Computed values

According to HSE06 hybrid DFT, an Ag_Au center in tetragonal Y₂AuZn in P4/mmm, #123 (1 out of 8) has a DOS within ~0.4 eV of E_F of 0.516 states/eV per atom. According to rMS-RPBEl, a Na_Hf center (8-fold site) in trigonal Hf₅Si₃ in P3̄1m, #162 (1 out of 30) has a DOS within ~0.4 eV of E_F of 0.494 states/eV per atom. At the r2SCAN meta-GGA level, trigonal TiTa₂Mo₆ in P3̄1m, #162 shows a DOS within ~0.4 eV of E_F of 0.666 states/eV per atom. According to HSE06 hybrid DFT, As substituting for Si in MnP-type PdSi in Pnma (1 in 16) has a DOS within ~0.4 eV of E_F of 0.236 states/eV per atom. At the r2SCAN meta-GGA level, a Bi_Fe center in L12 FePd₃ in Pm3̄m, #221 (1 out of 8) shows a DOS within ~0.4 eV of E_F of 0.697 states/eV per atom, a degree of spin polarisation around E_F of -41.69 %, a net spin magnetic moment per cell of 31.49 μB and a largest single-site spin moment (m_max) of 3.613 μB. According to DFT-LDA, a neutral Ca vacancy in CaCuO2 in Cmmm (32-atom cell) has a DOS within ~0.4 eV of E_F of 0.630 states/eV per atom. According to r2SCAN+rVV10, trigonal Sr₃TiFe₂O₉ in P3̄m1, #164 has a DOS within ~0.4 eV of E_F of 0.088 states/eV per atom, a degree of spin polarisation around E_F of 58.17 % and a largest single-site spin moment (m_max) of 3.331 μB. According to AM05, trigonal Co₂AlSi₂ in P3̄m1, #164 has a DOS within ~0.4 eV of E_F of 0.330 states/eV per atom. At the r2SCAN meta-GGA level, a Va_Nb⁰ center (site 3 of 6) in orthorhombic Nb₁₄PtSn in Cmmm, #65 (32-atom simulation cell) shows a DOS within ~0.4 eV of E_F of 1.016 states/eV per atom. According to DFT-LDA, tetragonal Zr₂TiGe₂ in P4/mbm, #127 has a DOS within ~0.4 eV of E_F of 0.864 states/eV per atom. According to DFT-LDA, the orthorhombic Ga(110) surface in Cmcm, #63 (13.1 Å thick film) has a DOS within ~0.4 eV of E_F of 0.368 states/eV per atom. According to optB88-vdW, a Li_Pd center in tetragonal Co₂PtPd in P4/mmm, #123 (dopant: Li, 25%) has a DOS within ~0.4 eV of E_F of 1.215 states/eV per atom, a degree of spin polarisation around E_F of -63.15 %, a net spin magnetic moment per cell of 16.16 μB and a largest single-site spin moment (m_max) of 1.785 μB. At the DFT (PBEsol) level, B2 PdAl in Pm3̄m, #221 shows a DOS within ~0.4 eV of E_F of 0.319 states/eV per atom. At the r2SCAN meta-GGA level, a Sc_Ti center (site 2 of 2) in tetragonal Ti₂Ir₂Co₂ZnGa in P4̄m2, #115 (1 out of 8) shows a DOS within ~0.4 eV of E_F of 0.358 states/eV per atom, a degree of spin polarisation around E_F of 40.64 %, a net spin magnetic moment per cell of 3.821 μB and a largest single-site spin moment (m_max) of 1.061 μB. At the r2SCAN meta-GGA level, V2W5C2N5 in P3m1 shows a DOS within ~0.4 eV of E_F of 0.318 states/eV per atom. According to r2SCAN meta-GGA, Zn substituting for Au in HfAuIn in Cmcm (1 in 10) has a DOS within ~0.4 eV of E_F of 0.351 states/eV per atom. According to r2SCAN meta-GGA, a Cd_V center in tetragonal AgNi₂VS₄ in P4̄2m, #111 (1 out of 4) has a DOS within ~0.4 eV of E_F of 0.472 states/eV per atom, a degree of spin polarisation around E_F of -61.58 %, a net spin magnetic moment per cell of 11 μB and a largest single-site spin moment (m_max) of 1.122 μB. According to r2SCAN meta-GGA, Ir4RhCu2 in Immm has a DOS within ~0.4 eV of E_F of 0.977 states/eV per atom. At the optB86b-vdW level, hexagonal Cu₃Sn in P6₃/mmc, #194 shows a DOS within ~0.4 eV of E_F of 0.258 states/eV per atom. At the r2SCAN meta-GGA level, a Zn_Co center in monoclinic Co₂NiAgAl₄ in C2/m, #12 (1 out of 8) shows a DOS within ~0.4 eV of E_F of 0.313 states/eV per atom, a degree of spin polarisation around E_F of -11.87 %, a net spin magnetic moment per cell of 6.184 μB and a largest single-site spin moment (m_max) of 1.031 μB. At the BEEF-vdW level, a Pd_Rh center in tetragonal Fe₅RhPt₂ in I4/mmm, #139 (1 out of 4) shows a DOS within ~0.4 eV of E_F of 1.045 states/eV per atom, a degree of spin polarisation around E_F of -34.71 %, a net spin magnetic moment per cell of 59.13 μB and a largest single-site spin moment (m_max) of 2.769 μB. At the HISS level, a Sb_P center (6-fold site) in rhombohedral SrHfP₂ in R3m, #160 (1 out of 14) shows a DOS within ~0.4 eV of E_F of 0.056 states/eV per atom. At the BEEF-vdW level, a neutral Zr vacancy (site 1 of 2) in Zr6Pb2O in P4/mnc (36-atom cell) shows a DOS within ~0.4 eV of E_F of 0.813 states/eV per atom. At the DFT (PBEsol) level, a Ni_Ir⁰ center in orthorhombic Ti₃Ir₂NiInAl₂ in Amm2, #38 (27-atom simulation cell) shows a DOS within ~0.4 eV of E_F of 0.534 states/eV per atom.